Calculated properties

dehydrated a-SiO2 surface carrying free OH groups (1.4 per nm²) alongside strained, exposed Si atoms, C atom (bonded to H, O and C) of intact adsorbed butanal, θ = 0.69 nm⁻²; r2SCAN on r2SCAN+rVV10 geometries (remark: one small patch, and a learned potential made the glass; the surface is metastable, as it has a lower form; at best metastable, as a reacted form is lower; less sure, as electrons probably drifted into a level that the hole pulls down); Bader charge on core-ionised C, counting the hole's positive charge -0.14 e; adsorbate's uptake of Bader electrons in response to core ionisation (overstates the charge transfer) 0.58
amorphous InGaZnO4 generated with a cooling rate of 270 K/ps, O atom (bonded to 2 In and 1 Ga; 3.10 Å from the defect) at an O vacancy (charge 0; the missing O was bonded to 1 In, 1 Ga and 2 Zn; nearest metals Zn at 1.7 Å, Zn at 1.7 Å, Ga at 1.7 Å, In at 2.4 Å and In at 3.4 Å); LAK on r2SCAN geometries (remark: such values missed their lab check; a learned potential made the glass; includes a lasting rearrangement of the glass); ¹⁷O quadrupolar coupling constant C_Q 4.42 MHz